First-principles data

Q: What does r²SCAN give for a complex of one oxygen vacancy and 2 hydrogen atoms near the interface of Al$_2$O$_3$ on GaN(0001) (Al$_2$O$_3$/GaN interface #1 (Ga-polar, (0001)), 1.1 Å on the amorphous Al$_2$O$_3$ side) (remark: one site in one model; shallow levels aren't counted; the passivant doesn't stay bonded at the defect; includes a wider rearrangement of the stack)?
A: The thermodynamically stable charge state for E$_F$ at the GaN valence band maximum is 4 e and the lowest-energy charge state with the Fermi level at the GaN CBM is 0.00 e.

Task: estimate the r²SCAN result for a two-Si-coordinated N dangling bond with extra F near the interface of Si$_3$N$_4$ and the polar faces of GaN (Si$_3$N$_4$/GaN interface #1 (Ga-polar, (0001)), 5.4 Å on the amorphous Si$_3$N$_4$ side) (remark: one site in one model; shallow levels aren't counted; a lower structure may be missing; the passivant doesn't stay bonded at the defect; the defect moves or rebonds away from this site).
Answer: thermodynamically stable charge state for E$_F$ at the GaN valence band maximum -1 e and lowest-energy charge state with the Fermi level at the GaN CBM -2 e